Calculated properties

[PBE] Gd2SnS5 [Pbam]: formation energy = -1.45 eV/atom